Crystal, Symmetry, Case, Functional, Remark, Result
wurtzite GaN, -, "Ni in an interstitial position (Niᵢ), charge +1, spin 1/2, about Cs symmetry, nucleus: Ni with 3 N at 1.92 to 1.98 Å and 6 Ga at 2.31 to 2.46 Å, part of the defect and with the most spin", r2SCAN on HSE06 geometries, not checked against measurements, quadrupole coupling eQVzz/h of ⁶¹Ni -51.7 MHz
bixbyite In₂O₃, "Ia-3, cubic", "In-site Ni (NiIn), charge -1, spin 1, on the In site with 6 O at a mean 2.18 Å, about S6 symmetry, nucleus: Ni with 6 O at 2.15 Å, part of the defect and with the most spin", r2SCAN on HSE06 geometries, not checked against measurements, quadrupole coupling eQVzz/h of ⁶¹Ni 0.10 MHz
monoclinic HfO2, P21/c, "interstitial Ni, charge -1, spin 1/2, about C1 symmetry, nucleus: Ni with 3 O at 1.94 to 2.14 Å and 5 Hf at 2.56 to 2.71 Å, part of the defect and with the most spin", DD-PBE0 on HSE06 geometries, not checked against measurements; this charge is never the stable one, quadrupole coupling eQVzz/h of ⁶¹Ni 35.3 MHz
4H-CSi, -, "Ni in an interstitial position (Niᵢ), 4H polytype, charge +2, spin 1, about C3v symmetry, nucleus: Ni with 6 C at 2.08 to 2.26 Å and 6 Si at 2.15 to 2.56 Å, part of the defect and with the most spin", HSE06, not checked against measurements, quadrupole coupling eQVzz/h of ⁶¹Ni 0.52 MHz
Si-I, -, "substitutional Ni atom (NiSi), charge -2, spin 1, about C3v symmetry, nucleus: Ni with 4 Si at 2.25 to 2.26 Å, part of the defect and with the most spin", HSE06, not checked against measurements, quadrupole coupling eQVzz/h of ⁶¹Ni -37.6 MHz; field-gradient asymmetry η 0.00